First-principles data

HSE06 gives CuEu2O4 (space group I4/mmm) a calculated direct band gap of 2.89 eV. r2SCAN gives PuBi2Li3Se6 (space group C2/m) a calculated direct band gap of 1.03 eV and a calculated fundamental gap including spin–orbit effects of 0.73 eV. HSE06 gives GaBa2LiO4 (space group P21/m) a calculated direct band gap of 5.20 eV and a calculated fundamental gap including spin–orbit effects of 5.17 eV. HSE06 predicts that USeS (space group Pnma) has a calculated direct band gap of 0.54 eV. GW (G0W0 from r²SCAN) gives BaPb2C2O6F2 (space group R-3m) a calculated direct band gap of 6.52 eV, a Z factor at the valence band edge of 0.80, a quasi-particle pole strength at the conduction band bottom of 0.84, a calculated fundamental gap including spin–orbit effects of 6.08 eV and a calculated lowest direct energy gap with spin–orbit effects of 6.12 eV. HSE06 gives LiTl2US4 (space group P2/m) a calculated direct band gap of 1.72 eV. HSE06 predicts that NaBeCrSe3 (space group Cmcm) has a calculated direct band gap of 1.74 eV. HSE06 predicts that BaSrMgS3 (space group Pnma) has a calculated direct band gap of 3.42 eV and a calculated fundamental gap including spin–orbit effects of 3.41 eV. HSE06 gives Sr2SiO4 (space group Fddd) a calculated direct band gap of 5.93 eV and a calculated fundamental gap including spin–orbit effects of 5.67 eV. HSE06 predicts that HfCa3Si2O9 (space group P21/c) has a calculated direct band gap of 6.57 eV, a calculated fundamental gap including spin–orbit effects of 6.44 eV and a calculated lowest direct energy gap with spin–orbit effects of 6.57 eV. HSE06 gives Cd2Ba2Sb3 (space group C2/m) a calculated direct band gap of 0.53 eV, a calculated fundamental gap including spin–orbit effects of 0.42 eV and a calculated lowest direct energy gap with spin–orbit effects of 0.47 eV. HSE06 predicts that Ga4BaTe7 (space group Pmn21) has a calculated direct band gap of 1.64 eV, a calculated fundamental gap including spin–orbit effects of 1.40 eV and a calculated lowest direct energy gap with spin–orbit effects of 1.42 eV. HSE06 gives PaCeSi2O8 (space group I-4m2) a calculated direct band gap of 1.26 eV. HSE06 gives Y2CaS4 (space group Pnma) a calculated direct band gap of 2.71 eV and a calculated fundamental gap including spin–orbit effects of 2.71 eV. HSE06 gives CuClF2 (space group P-1) a calculated direct band gap of 3.01 eV. HSE06 predicts that Na3ThTi2Te6 (space group C2/m) has a calculated direct band gap of 0.84 eV and a calculated fundamental gap including spin–orbit effects of 0.80 eV.